{"formula": "reactant complex of the gas-phase abstraction Co(EtCp)2 + H → Co(cyclo[C(CHCH3)CHCHCHCH])(EtCp) + H2", "case": "on the triplet surface", "xc": "ωB97X-D3(BJ)", "sum of atomic spin populations over the first reactant": 2.08}